PBEsol on HSE06 geometries predicts that a Sr–Y defect pair (SrHf–YHf) in ordered Hf0.5Zr0.5O2 in Pc (polar orthorhombic phase, Hf and Zr in alternate (001) planes, charge 0, spin 1/2, about C1 symmetry, nucleus: Zr with 7 O at 2.06 to 2.23 Å, 2.13 Å from the atom with the most spin) (remark: a lower, rearranged state exists; the isotropic part lacks core polarization) has an anisotropic component (A∥ − A_iso)/2 of the ⁹¹Zr hyperfine tensor of -0.27 MHz. r2SCAN on HSE06 geometries predicts that a La–Y defect pair (LaZr–YZr) in monoclinic ZrO2 (charge -1, spin 1/2, about C1 symmetry, nucleus: Zr with 7 O at 2.05 to 2.25 Å, 3.07 Å from the atom with the most spin) (remark: this charge is never the stable one; the isotropic part lacks core polarization; in a test radical the isotropic part was over 25% off the all-electron value) has an anisotropic component (A∥ − A_iso)/2 of the ⁹¹Zr hyperfine tensor of 0.25 MHz. DD-PBE0 on HSE06 geometries gives a Zr–vacancy defect pair (ZrLa–VO) in hexagonal La2O3 (charge -2, spin 3/2, on the O site with 4 La at a mean 2.39 Å, about C3v symmetry, nucleus: Zr with 3 O at 2.06 Å, part of the defect, 3.42 Å from the atom with the most spin) (remark: hardly checked against measurements for such a metal; the isotropic part lacks core polarization) an anisotropic component (A∥ − A_iso)/2 of the ⁹¹Zr hyperfine tensor of -1.63 MHz.